Computed values

| formula | symmetry | case | functional | remark | result |
|---|---|---|---|---|---|
| CsK₂HoP₂O₈ | P-3m1 | N on the O site, Wyckoff site 6i, x = 0.18, y = 0.82, z = 0.66 | r2SCAN with HSE06 band edges | 4f levels left out | transition level ε(+/0) measured from the VBM 1.18 eV; transition level ε(+/0) measured down from the CBM 5.62 eV; transition level ε(0/-) measured from the VBM 2.72 eV; transition level ε(0/-) measured down from the CBM 4.08 eV |
| tetragonal germanium oxide | - | Sb on the Ge site next to a missing Ge atom | HSE | - | transition level ε(2-/3-) measured from the VBM 1.90 eV; transition level ε(2-/3-) measured down from the CBM 1.84 eV |